Calculated properties

## BaGa2PH2 (space group C2/m)
DFT (r2SCAN) results
energy of formation: -0.52 eV per atom

## BaCuSbSe₃ (space group Cmcm)
hybrid DFT (HSE06) results
energy of formation: -0.96 eV per atom

## Tl₃VO₄ (space group I4̄3m)
r²SCAN+rVV10 results
energy of formation: -1.61 eV per atom

## LiIr (space group P6̄m2)
DFT (PBEsol) results
energy of formation: -0.19 eV per atom

## Ca₃MgHg₄ (space group Im3̄m)
DFT (r2SCAN) results
energy of formation: -0.48 eV per atom

## RbNa(IO₃)₂ (space group Pc)
DFT (r2SCAN) results
energy of formation: -0.95 eV per atom

## Mo₂N (space group P6₃/mmc)
DFT (PBEsol) results
energy of formation: -0.29 eV per atom
experimental value: Mo2N (phase not stated): formation enthalpy = -19.5 kcal/mol (298.15 K, combustion calorimetry)

## CsCu2O(OH) (space group Cm)
r²SCAN+rVV10 results
energy of formation: -0.91 eV per atom

## LiFeP (space group P4/nmm)
DFT (r2SCAN) results
energy of formation: -0.60 eV per atom

## MoCdZn₈ (space group P3̄m1)
DFT (r2SCAN) results
energy of formation: 0.04 eV per atom

## RbSrBi2O6 (space group Fm-3m)
DFT (PBE) results
energy of formation: -1.41 eV per atom

## KLuZrSe₄ (space group P2/m)
DFT (r2SCAN) results
energy of formation: -1.82 eV per atom

## ThAg₂As₂ (space group P6₃/mmc)
hybrid DFT (HSE06) results
energy of formation: -0.62 eV per atom

## Hg₂Cd(TeO₃)₂ (space group R3)
DFT (r2SCAN) results
energy of formation: -0.84 eV per atom

## LiSc₂AuSn₂ (space group P4̄m2)
r²SCAN+rVV10 results
energy of formation: -0.61 eV per atom

## Bi2SeCl (space group R-3m)
r²SCAN+rVV10 results
energy of formation: -0.57 eV per atom

## CaMg₂Sb₂ (space group P3̄m1)
DFT (r2SCAN) results
energy of formation: -0.89 eV per atom

## CaGe₂P₂ (space group R3̄m)
r²SCAN+rVV10 results
energy of formation: -0.50 eV per atom

## PbSn3Se2S2 (space group Pm)
rev-vdW-DF2 results
energy of formation: -0.51 eV per atom

## rock-salt ThSe
DFT (r2SCAN) results
energy of formation: -1.72 eV per atom

## RbFeCoH6 (space group P3m1), no spin
DFT (r2SCAN) results
energy of formation: 0.09 eV per atom

## YSiH (space group Cmcm)
DFT (r2SCAN) results
energy of formation: -0.78 eV per atom

## Sc3PbN (space group Pm-3m)
DFT (r2SCAN) results
energy of formation: -1.19 eV per atom

## TiOsO₃Cl₂ (space group Pmmm), spin-restricted
DFT (r2SCAN) results
energy of formation: -1.53 eV per atom